Calculations on ordered Hf0.5Zr0.5S1.5Te0.5 (P3m1, No. 156) with rev-vdW-DF2 (remark: doubtful: it includes the strain energy of another functional's geometry) yield an E_f of -1.5 eV per atom.
Calculations on ordered ZnS0.75Se0.25 (Pmm2, No. 25) with PET-OMat-S (machine-learned potential) yield an E_f of -0.8 eV per atom.
Calculations on LaGaO3 (lanthanum gallium oxide) (Imma, No. 74) with MACE-MPA-0 (machine-learned potential) yield an E_f of -2.8 eV per atom.
With MACE-MPA-0+D3(BJ) (machine-learned potential), we obtain for ordered TiPtGe0.5Si0.5 (R3m, No. 160) an E_f of -0.9 eV per atom.
With GGA-PBE, we obtain for orthorhombic CaZrO3 (Pnma) an E_f of -3.3 eV per atom. When CaZrO3 (Pnma) is measured, the formation enthalpy is -1766.9 kJ/mol (298 K).
With LDA, we obtain for Al4Ni5Cu7 (P-43m, No. 215) (remark: doubtful: it includes the strain energy of another functional's geometry) an E_f of -0.3 eV per atom.
With LDA, we obtain for InGa2As3 (Cm) (remark: doubtful: it includes the strain energy of another functional's geometry) an E_f of -0.3 eV per atom.
Calculations on a sheet of C4As3PTe2 with GGA-PBEsol yield an E_f of 0.8 eV per atom.
With LDA, we obtain for Ti2Zr4NbHfSi8 (Pm, No. 6) (remark: doubtful: it includes the strain energy of another functional's geometry) an E_f of -0.9 eV per atom.
With GGA-PBEsol, we obtain for Zn6P3I2Br (P31m, No. 157) an E_f of -0.3 eV per atom.
With PBE+D3(BJ), we obtain for a sheet of Hf2TiSe3Te3 (Cm) (1 layer) an E_f of -0.9 eV per atom.
With PET-OMAD-S+D3(BJ) (machine-learned potential), we obtain for InSbSeTe2 (R3m, No. 160) an E_f of -0.2 eV per atom.
With r²SCAN, we obtain for SnTiHf4Si2O16 (P-4m2, No. 115) (remark: doubtful: it includes the strain energy of another functional's geometry) an E_f of -3.3 eV per atom.
With PET-OMat-S+D3(BJ) (machine-learned potential), we obtain for a two-dimensional structure of SnHfS2Se2 (Pm, No. 6) (layer number N = 1) an E_f of -0.9 eV per atom.
With SevenNet-l3i5+D3(BJ) (machine-learned potential), we obtain for SnSb2Se2Te2 (R3m, No. 160) an E_f of -0.3 eV per atom.
Calculations on InAgRbCsCl6 (F-43m, No. 216) with PET-OMat-S (machine-learned potential) yield an E_f of -1.5 eV per atom.
With PET-OMat-S (machine-learned potential), we obtain for Pb3Ta3Se4S2 (P321, No. 150) an E_f of -0.7 eV per atom.
Calculations on Pb5S3Te2 (R-3m) with GGA-PBEsol yield an E_f of -0.5 eV per atom.
With SevenNet-l3i5 (machine-learned potential), we obtain for ordered AlAs0.125P0.875 (P3m1, No. 156) an E_f of -0.6 eV per atom.
Calculations on Ba2SrSi6N2O12 (P3) with GGA-PBEsol yield an E_f of -2.8 eV per atom.
Calculations on a sheet of GeSb2Se2Te2 (R3m) (1 layer) with GGA-PBEsol (remark: doubtful: it includes the strain energy of another functional's geometry) yield an E_f of -0.1 eV per atom.
With vdW-DF-cx, we obtain for ordered Ge0.25Si0.75 (C2/m, No. 12) (remark: doubtful: it includes the strain energy of another functional's geometry) an E_f of 0.0 eV per atom.
Calculations on Ag2CuTeS3I (Cm, No. 8) with PBE+D3 (remark: doubtful: it includes the strain energy of another functional's geometry) yield an E_f of -0.2 eV per atom.
Calculations on AlBSb2 (R3m) with r2SCAN+rVV10 (remark: doubtful: it includes the strain energy of another functional's geometry) yield an E_f of 0.3 eV per atom.